crystal	space group	functional	result
PdHf7O16	P1, #1	r²SCAN	crystal density 9.98 g/cm^3; ΔE vs. competing phases 57 meV atom⁻¹; cohesion energy 7.25 eV atom⁻¹
CsPt3In4Ga2	P3m1, #156	r2SCAN+rVV10	crystal density 8.97 g/cm^3; ΔE vs. competing phases 71 meV atom⁻¹; cohesion energy 4.06 eV atom⁻¹; total DOS at the Fermi energy 0.44 per eV per atom
CsHg2Cl2	P4/mmm, #123	r2SCAN+rVV10	crystal density 5.75 g/cm^3; ΔE vs. competing phases 190 meV atom⁻¹; cohesion energy 2.02 eV atom⁻¹; total DOS at the Fermi energy 0.19 per eV per atom
Ti20S21	Pmm2	r2SCAN+rVV10	crystal density 4.42 g/cm^3; ΔE vs. competing phases 33 meV atom⁻¹; cohesion energy 5.64 eV atom⁻¹; total DOS at the Fermi energy 0.13 per eV per atom